With HISS, we obtain for a Ga dangling bond (backed by three N) near the interface of Si3N4 on the polar faces of Al0.25Ga0.75N (0.6 Å into the Al0.25Ga0.75N from interface 1, the metal face, (0001), of Al0.25Ga0.75N against Si3N4, total charge 0, reaction: Ga• + H2 → Ga-H + H) (remark: one path at one site in one model; an end point may not be fully relaxed; not checked against measurements) a reaction energy for infinitely separated reactants and products of 0.95 eV.
Calculations on a Si dangling bond (three O back bonds) near the SiO2/Si(001) interface (model 3) (3.6 Å into the amorphous SiO2 from interface 2, total charge 0, reaction: Si• + HCl → Si-Cl + H) with r²SCAN (remark: one path at one site in one model; not checked against measurements) yield a reaction energy for infinitely separated reactants and products of -0.43 eV.
Calculations on an N dangling bond bonded to three Ga in the Al2O3/GaN(0001) interfacial region (1.1 Å into the GaN from interface 2, the N face, (000-1), of GaN against Al2O3, total charge 0, reaction: N• + H2 → N-H + H) with LC-ωPBE (remark: one path at one site in one model; not checked against measurements) yield a reaction energy for infinitely separated reactants and products of -0.40 eV.
Calculations on a dangling bond of N3≡Ga• type near the Si3N4 interface with both polar faces of GaN (0.6 Å into the GaN from interface 1, the Ga face, (0001), of GaN against Si3N4, total charge 0, reaction: Ga• + H2 → Ga-H + H) with LC-ωPBE (remark: one path at one site in one model; not checked against measurements) yield a reaction energy for infinitely separated reactants and products of 1.01 eV.